Simulation summary

- oxygen vacancy (V_O) close to the interface between amorphous Al2O3 and amorphous InGaZn4O7, mixed Al/Ga/Zn coordination (1/2/1), 1.0 Å inside a-InGaZn4O7 from interface 1: TASK (remark: one site in one model; a metastable level in HSE06; the glass itself may hold the carrier; not converged with the cell's size; the same calculation in HSE06 missed its lab check) trap energy ET − EV for the +1/0 transition, with respect to the a-InGaZn4O7 valence band 1.42 eV